{"formula": "NbNiRhGa", "sg": "I-4m2, no. 119", "xc": "r²SCAN", "zz component of the Nb electric-field-gradient tensor in its principal axis system [×10²¹ V/m²]": 3.87, "Nb-site field-gradient asymmetry parameter": 0.00, "Nb quadrupolar coupling constant CQ (absolute value) [MHz]": 30.0, "highest Nb NQR frequency [MHz]": 4.99, "zz component of the Ni electric-field-gradient tensor in its principal axis system [×10²¹ V/m²]": -3.94, "Ni-site field-gradient asymmetry parameter": 0.00}
{"formula": "Cs2CuF8", "sg": "C2/m, no. 12", "xc": "r²SCAN", "me* [m₀]": 3.70}
{"formula": "NiSi3P2", "sg": "P1, no. 1", "xc": "r²SCAN", "interband absorption edge [eV]": 0.79, "fraction of incident sunlight absorbed by an opaque specimen [%]": 53, "daylight transmittance of a 10 nm film [%]": 21, "width of the hyperbolic frequency range [eV]": 0.00, "mean imaginary part of the interband dielectric function from 800 to 2500 nm": 6.4}
{"formula": "Sc2Mg", "sg": "Cmcm, no. 63", "xc": "r²SCAN", "magnesium site moment [μB]": 0.05}
{"formula": "PrSi2P6", "sg": "Cmc21, no. 36", "xc": "r2SCAN shifted to the HSE06 gap", "RI at 589 nm (along a)": 3.86, "refractive index for 589 nm light polarised parallel to the b-axis": 4.09, "RI at 589 nm (along c)": 3.80}
{"formula": "SrLaSi2", "sg": "Amm2, no. 38", "xc": "r²SCAN", "strontium site moment [μB]": 0.05, "lanthanum site moment [μB]": 0.13}
{"formula": "WRu2Zn", "sg": "P4/mmm, no. 123", "xc": "r²SCAN", "bulk modulus B0 [GPa]": 250}
{"formula": "ScTiW2C3", "sg": "Cm, no. 8", "xc": "r²SCAN", "Sc 3d projected DOS at the Fermi level (states/eV per Sc atom)": 0.28, "Ti 3d projected DOS at the Fermi level (states/eV per Ti atom)": 0.42, "W 5d projected DOS at the Fermi level (states/eV per W atom)": 0.71, "C 2p projected DOS at the Fermi level (states/eV per C atom)": 0.13}
{"formula": "K2PbNiO4", "sg": "C2, no. 5", "xc": "r2SCAN+U", "mh* (11° from c*) [m₀]": 1.5, "mh* along b [m₀]": 1.7, "hole eff. mass (11° from a) [m₀]": 7.1}
{"formula": "Cr5Pt3", "sg": "Cmmm, no. 65", "xc": "r²SCAN", "R(450 nm) [%]": 59, "R(550 nm) [%]": 54, "R(633 nm) [%]": 52, "R(650 nm) [%]": 53}
{"formula": "Cs2TlMoF6", "sg": "Fm-3m, no. 225", "xc": "r2SCAN+U shifted to the HSE06 gap", "long-wavelength refractive index": 1.67, "electronic dielectric constant": 2.80, "refractive index at 589 nm": 1.70, "Abbe number Vd": 33, "direct absorption onset at α = 1 μm⁻¹ [eV]": 4.20, "computed excess of the optical onset over the energy gap [eV]": 0.31}
{"formula": "ScRhPtGa", "sg": "I-4m2, no. 119", "xc": "r²SCAN", "mean Sc Bader volume [Å3]": 9.3, "mean Rh Bader volume [Å3]": 18.2, "mean Pt Bader volume [Å3]": 21.1, "mean Ga Bader volume [Å3]": 12.8}
{"formula": "AlNb(PO4)2(SO4)", "sg": "Cc", "xc": "HSE", "computed electronic band gap [eV]": 4.4}
{"formula": "BaCu2Se2", "sg": "Fddd, no. 70", "xc": "r²SCAN", "nearest-neighbour bond length d(Cu–Se) [Å]": 2.48, "nearest-neighbour bond length d(Ba–Se) [Å]": 3.26}
{"formula": "MgTi2Sn", "sg": "P4/mmm, no. 123", "xc": "r²SCAN", "R(450 nm) [%]": 46, "R(550 nm) [%]": 49, "R(633 nm) [%]": 52, "R(650 nm) [%]": 52}
{"formula": "Mg7Si2O8(OH)6", "sg": "P63", "xc": "HSE", "computed electronic band gap [eV]": 6.7}
{"formula": "NaLiPo", "sg": "P4/nmm, no. 129", "xc": "HSE", "computed smallest direct band-gap energy Eg,dir [eV]": 1.95, "computed band gap with SOC [eV]": 1.15, "computed direct band gap with SOC [eV]": 1.15}
{"formula": "C6H4Cl2N2Ni", "sg": "Pnma, no. 62", "xc": "r2SCAN+rVV10", "remark": "elastically unstable", "D_calc [g/cm3]": 2.03}
{"formula": "CsCl-type lithium auride", "sg": "Pm-3m, no. 221", "xc": "r²SCAN", "enthalpy of formation [eV/atom]": -0.5}
{"formula": "Co3InGe2", "sg": "P6/mmm", "xc": "r²SCAN", "ε″ (interband, 0.5 eV)": 59, "ε″ (interband, 0.75 eV)": 56, "ε″ (interband, 1 eV)": 32, "ε″ (interband, 1.25 eV)": 28, "ε″ (interband, 1.5 eV)": 23, "ε″ (interband, 2 eV)": 15}
{"formula": "Cs2KGa3F12", "sg": "R-3m, no. 166", "xc": "r²SCAN", "me* [m₀]": 0.55}
{"formula": "Rb2NaSnOF5", "sg": "I4mm, no. 107", "xc": "r²SCAN", "nearest-neighbour bond length d(Sn–O) [Å]": 1.89, "nearest-neighbour bond length d(Sn–F) [Å]": 2.03, "nearest-neighbour bond length d(Na–O) [Å]": 2.22, "nearest-neighbour bond length d(Rb–F) [Å]": 3.01}
{"formula": "ZrTiSbP", "sg": "P-6m2, no. 187", "xc": "r²SCAN", "remark": "metallic, and in good metals electrons carry most of the heat", "ratio of bulk to shear moduli (K/G)": 1.62, "speed of sound (longitudinal) [km s⁻¹]": 5.96, "speed of sound (transverse waves) [km s⁻¹]": 3.47, "Debye-averaged speed of sound [km s⁻¹]": 3.85, "Debye temp. [K]": 425, "κ_min [W/(m K)]": 0.99}
{"formula": "Ag2PdF8", "sg": "P21/c, no. 14", "xc": "r2SCAN shifted to the HSE06 gap", "computed excess of the optical onset over the energy gap [eV]": 0.13, "direct absorption onset at α = 10 μm⁻¹ [eV]": 2.67, "absorption coefficient at 589 nm from direct transitions [per μm]": 0.00, "η_max of an ideal 0.5 μm thick solar cell (direct transitions only) [%]": 13.6}